First-principles data

formula & space group & method & remark & highest optical phonon frequency at Γ [cm-1] \\
\hline
TlNi2S3 & P-3m1 & r2SCAN+rVV10 & without LO-TO splitting & 378 \\